Simulation summary

heavily cerium-doped ZnO (P63mc, 2.78% of the zinc replaced, 1.2×10²¹ dopant atoms/cm³), periodic array of neutral dopants, at the undoped r2SCAN lattice, site symmetry m, no spin-orbit coupling
functional: DFT (r2SCAN)
remark: not checked against measurements; another form is close in energy, and other methods may prefer it
shift of the valence band edge on doping (aligned at the host's cores): -0.008 eV
spectral weight kept by the valence band edge: 89 %
share of the valence band edge on Ce: 0.1 %
spin splitting of the valence band edge (minority minus majority): 0.000 eV
shift of the conduction band edge on doping (aligned at the host's cores): 0.038 eV
spectral weight kept by the conduction band edge: 93 %

InGaZnO4 (space group R3m) with 4% Si substitution on the Ga sublattice (4.9×10²⁰ cm⁻³), crystal with Ga and Zn in separate layers, periodic array of neutral dopants, at the undoped r2SCAN lattice, no spin-orbit coupling
functional: LAK on r2SCAN geometries
remark: not checked against measurements
shift of the valence band edge on doping (aligned at the host's cores): -0.020 eV
spectral weight kept by the valence band edge: 96 %
share of the valence band edge on Si: 0.0 %
shift of the conduction band edge on doping (aligned at the host's cores): -0.025 eV
spectral weight kept by the conduction band edge: 100 %
share of the conduction band edge on Si: 0.5 %

BAs (F-43m) with Sn on 3.12% of the B sites (1.1×10²¹ cm⁻³), periodic array of neutral dopants, at the undoped r2SCAN lattice, no spin-orbit coupling
functional: HSE06 on r2SCAN geometries
remark: not checked against measurements
shift of the valence band edge on doping (aligned at the host's cores): 0.009 eV
spectral weight kept by the valence band edge: 96 %
share of the valence band edge on Sn: 3.2 %
shift of the conduction band edge on doping (aligned at the host's cores): -0.132 eV
spectral weight kept by the conduction band edge: 97 %
share of the conduction band edge on Sn: 5.3 %

InAlP2 (space group P-4m2) with 12.5% of the Al atoms replaced by Mg (1.4×10²¹ cm⁻³), ordered alloy, periodic array of neutral dopants, at the undoped r2SCAN lattice, no spin-orbit coupling
functional: DFT (r2SCAN)
remark: not checked against measurements
shift of the valence band edge on doping (aligned at the host's cores): 0.066 eV
spectral weight kept by the valence band edge: 97 %
share of the valence band edge on Mg: 0.5 %
shift of the conduction band edge on doping (aligned at the host's cores): 0.084 eV
spectral weight kept by the conduction band edge: 98 %
share of the conduction band edge on Mg: 0.6 %

GaSb (space group F-43m) doped with S to 1.1×10²¹ cm⁻³ (6.25% substitution of Sb), periodic array of neutral dopants, at the undoped r2SCAN+rVV10 lattice, no spin-orbit coupling
functional: LAK on r2SCAN geometries
remark: not checked against measurements
shift of the valence band edge on doping (aligned at the host's cores): -0.159 eV
spectral weight kept by the valence band edge: 91 %
share of the valence band edge on S: 1.8 %
shift of the conduction band edge on doping (aligned at the host's cores): -0.489 eV
spectral weight kept by the conduction band edge: 79 %
share of the conduction band edge on S: 4.5 %

ZnO (P63mc) with P on 1.39% of the Zn sites (5.9×10²⁰ cm⁻³), periodic array of neutral dopants, at the undoped r2SCAN lattice, site symmetry 3m, no spin-orbit coupling
functional: TASK on r2SCAN geometries
remark: not checked against measurements
shift of the valence band edge on doping (aligned at the host's cores): 0.022 eV
spectral weight kept by the valence band edge: 87 %
share of the valence band edge on P: 0.0 %
shift of the conduction band edge on doping (aligned at the host's cores): -0.154 eV
spectral weight kept by the conduction band edge: 96 %
share of the conduction band edge on P: 0.7 %

Zn2SnO4 (P4122) doped with 1.5×10^21 cm^-3 Zr on Sn sites (12.5% substitution), periodic array of neutral dopants, at the undoped r2SCAN lattice, no spin-orbit coupling
functional: HSE06 on r2SCAN geometries
remark: not checked against measurements
shift of the valence band edge on doping (aligned at the host's cores): -0.006 eV
spectral weight kept by the valence band edge: 99 %
share of the valence band edge on Zr: 0.1 %
shift of the conduction band edge on doping (aligned at the host's cores): 0.170 eV
spectral weight kept by the conduction band edge: 94 %
share of the conduction band edge on Zr: 0.7 %

Ti-doped 2H-MoS2 (P63/mmc) with 4.17% of Mo sites substituted (7.7×10²⁰ cm⁻³), bulk layered crystal, periodic array of neutral dopants, at the undoped r2SCAN+rVV10 lattice, no spin-orbit coupling
functional: LAK on r2SCAN+rVV10 geometries
remark: not checked against measurements; its carriers just fill a band of the ordered array, and might be free in a random alloy
shift of the valence band edge on doping (aligned at the host's cores): 0.150 eV
spectral weight kept by the valence band edge: 88 %
share of the valence band edge on Ti: 4.0 %
shift of the conduction band edge on doping (aligned at the host's cores): 0.054 eV
spectral weight kept by the conduction band edge: 95 %
share of the conduction band edge on Ti: 0.4 %

2H-MoTe2 (P63/mmc) with 6.25% of the Te atoms replaced by F (1.6×10²¹ cm⁻³), bulk layered crystal, periodic array of neutral dopants, at the undoped r2SCAN+rVV10 lattice, site symmetry 3m, no spin-orbit coupling
functional: TASK on r2SCAN+rVV10 geometries
remark: not checked against measurements; another form is close in energy, and other methods may prefer it
shift of the valence band edge on doping (aligned at the host's cores): -0.102 eV
spectral weight kept by the valence band edge: 83 %
share of the valence band edge on F: 0.4 %
spin splitting of the valence band edge (minority minus majority): 0.080 eV

heavily tellurium-doped InN (P63mc, 6.25% of the nitrogen replaced, 2.0×10²¹ dopant atoms/cm³), periodic array of neutral dopants, at the undoped r2SCAN lattice, no spin-orbit coupling
functional: HSE06 on r2SCAN geometries
remark: not checked against measurements
shift of the valence band edge on doping (aligned at the host's cores): 0.210 eV
spectral weight kept by the valence band edge: 56 %
share of the valence band edge on Te: 29 %
shift of the conduction band edge on doping (aligned at the host's cores): -0.211 eV
spectral weight kept by the conduction band edge: 88 %
share of the conduction band edge on Te: 1.5 %

InAlP2 (space group P-4m2) in which Zn replaces 6.25% of the Al atoms (6.8×10²⁰ cm⁻³), ordered alloy, periodic array of neutral dopants, at the undoped r2SCAN lattice, no spin-orbit coupling
functional: TASK on r2SCAN geometries
remark: not checked against measurements
shift of the valence band edge on doping (aligned at the host's cores): 0.090 eV
spectral weight kept by the valence band edge: 96 %
share of the valence band edge on Zn: 1.7 %
shift of the conduction band edge on doping (aligned at the host's cores): 0.070 eV
spectral weight kept by the conduction band edge: 99 %
share of the conduction band edge on Zn: 0.8 %

wurtzite CdS (P63mc) with Cl on 1.39% of the S sites (2.8×10²⁰ cm⁻³), periodic array of neutral dopants, at the undoped r2SCAN+rVV10 lattice, no spin-orbit coupling
functional: TASK on r2SCAN geometries
remark: not checked against measurements
shift of the valence band edge on doping (aligned at the host's cores): -0.019 eV
spectral weight kept by the valence band edge: 98 %
share of the valence band edge on Cl: 0.1 %
shift of the conduction band edge on doping (aligned at the host's cores): -0.051 eV
spectral weight kept by the conduction band edge: 99 %
share of the conduction band edge on Cl: 0.5 %

ZnO (P63mc) with Pb on 6.25% of the Zn sites (2.6×10²¹ cm⁻³), periodic array of neutral dopants, at the undoped r2SCAN lattice, no spin-orbit coupling
functional: DFT (r2SCAN)
remark: not checked against measurements
shift of the valence band edge on doping (aligned at the host's cores): 0.069 eV
spectral weight kept by the valence band edge: 77 %
share of the valence band edge on Pb: 0.1 %

Tl-substituted GaSb (F-43m, 3.12% Tl occupancy on the Ga site, 5.5×10²⁰ cm⁻³), periodic array of neutral dopants, at the undoped r2SCAN+rVV10 lattice, no spin-orbit coupling
functional: LAK on r2SCAN geometries
remark: not checked against measurements
shift of the valence band edge on doping (aligned at the host's cores): 0.032 eV
spectral weight kept by the valence band edge: 98 %
share of the valence band edge on Tl: 1.3 %
shift of the conduction band edge on doping (aligned at the host's cores): -0.005 eV
spectral weight kept by the conduction band edge: 100 %
share of the conduction band edge on Tl: 1.1 %

rutile GeO2 (P42/mnm) with Si at 6.25% of the Ge positions and a dopant density of 2.2 × 10²¹ /cm³, periodic array of neutral dopants, at the undoped r2SCAN lattice, no spin-orbit coupling
functional: DFT (r2SCAN)
remark: not checked against measurements
shift of the valence band edge on doping (aligned at the host's cores): 0.041 eV
spectral weight kept by the valence band edge: 99 %
share of the valence band edge on Si: 0.0 %
shift of the conduction band edge on doping (aligned at the host's cores): 0.048 eV
spectral weight kept by the conduction band edge: 99 %
share of the conduction band edge on Si: 1.8 %

MgZnO2 in space group Pmc2₁ doped to 1.3×10²¹ cm⁻³ with Ta on the Mg sublattice (6.25% of sites), ordered alloy, periodic array of neutral dopants, at the undoped r2SCAN lattice, site symmetry 1, no spin-orbit coupling
functional: LAK on r2SCAN geometries
remark: not checked against measurements; another form is close in energy, and other methods may prefer it
shift of the valence band edge on doping (aligned at the host's cores): -0.045 eV
spectral weight kept by the valence band edge: 80 %
share of the valence band edge on Ta: 0.5 %
shift of the conduction band edge on doping (aligned at the host's cores): 0.489 eV
spectral weight kept by the conduction band edge: 52 %
share of the conduction band edge on Ta: 28 %